DFT results

In experiments on ZnS (zincblende, F-43m), the electron affinity is 3.9 eV.
Task: estimate the HSE06@PBE result for a 6H-ZnS(10-10) slab (7.6 Å thick).
Answer: conduction band minimum below the vacuum level 3.73 eV

Q: What does optB88-vdW give for Al5GaN6 (P31m)?
A: The calculated widest band gap in the vicinity of the Fermi level is 4.078 eV and the calculated HOMO-LUMO gap is 4.078 eV.

Task: estimate the r2SCAN meta-GGA result for a LaAgO2(11-20) slab (P63/mmc) (7.7 Å thick).
Answer: VBM depth below vacuum 4.44 eV

Task: estimate the GGA-PBEsol result for the point defect V_{W}^{0} in WMoC (P3m1) (27-atom host supercell).
Answer: mean radial displacement of the defect's first coordination shell (positive outward) -0.058 Å and maximum change in position of a host atom 0.059 Å

Q: What does GGA-PBEsol give for HfZr2SnO8 (I-4)?
A: The volume per atom is 11.1 Å³/atom.

Task: estimate the GGA-PBEsol result for the point defect C_{i}^{0} in TiNbGe4 (Amm2) (30 atoms per supercell, pure elements as reference) (remark: doubtful: it includes the strain energy of another functional's geometry).
Answer: E_form 2.51 eV

Task: estimate the GGA-PBE result for the point defect V_{Al}^{0} in ScInAlN3 (P3m1) (24-atom host supercell) (remark: doubtful: the moment doesn't fit the electron count, so bands are partly filled on this k-mesh).
Answer: total magnetic moment per cell 1.539 μ_B and largest atomic spin magnetic moment 0.319 μ_B

Task: estimate the GGA-PBE result for InAl2Ga3N6 (Pm).
Answer: electron band mass 0.17 m_0

Task: estimate the DFT-LDA result for the point defect Y_{i}^{0} in LaY3N4 (Cmmm) (32 atoms per supercell, pure elements as reference) (remark: doubtful: it includes the strain energy of another functional's geometry).
Answer: E_form 3.83 eV

Q: What does HSE06 hybrid DFT give for the (11-20) surface of Al2PSb (R3m) (10.3 Å film)?
A: The calculated direct gap Eg,dir is 1.409 eV.

Q: What does optB88-vdW give for the (110) surface of Ru2PtNi (Pmmm) (8.7 Å film)?
A: The work function φ is 5.34 eV.

Q: What does GGA-PBEsol give for Ca2Si2P3Br3 (Cm)?
A: The formation energy is -0.72 eV per atom.